Simulation summary

AM05 run on Ga3Al3P4As2 (P-4m2), neutral Al vacancy (next to 4 P), 24-atom cell, from the pure elements (remark: doubtful: it includes the strain energy of another functional's geometry) finished: defect formation energy = 4.72 eV
PET-OMat-S (machine-learned potential) run on URuSn (P31m), neutral Sn monovacancy, 27-site supercell, all Δμ = 0 relative to the elemental phases finished: defect formation energy = 1.25 eV
PET-MAD-S 1.6 (machine-learned potential) run on La4Si3 (I-43d), neutral interstitial N, 28-atom simulation cell, La-rich chemical potentials finished: defect formation energy = -1.35 eV
MS-PBEl run on Fe2Pt (Fd-3m), neutral Fe monovacancy, 24-atom simulation cell, Pt-rich chemical potentials (remark: doubtful: it includes the strain energy of another functional's geometry) finished: defect formation energy = 0.84 eV
LDA run on SnPt3S2Se6, neutral Se monovacancy (site 6 of 6) in a sheet, 36-site supercell, all Δμ = 0 relative to the elemental phases (remark: doubtful: it includes the strain energy of another functional's geometry) finished: defect formation energy = 2.20 eV
optB88-vdW run on Y4Ir4Ga (C2/m), neutral Ga on the Ir site (10-fold site), 27-site supercell, all Δμ = 0 relative to the elemental phases (remark: doubtful: it includes the strain energy of another functional's geometry) finished: defect formation energy = 0.90 eV
HSE06 run on Mg3TiRh4 (P4/mmm), neutral Ti on the Mg site (site 2 of 3), 32-site supercell, all Δμ = 0 relative to the elemental phases (remark: doubtful: it includes the strain energy of another functional's geometry) finished: defect formation energy = -1.76 eV
r2SCAN run on La8Si5As (I-4), neutral As-on-Si antisite (site 1 of 2), 28-atom cell, from the pure elements finished: defect formation energy = -1.86 eV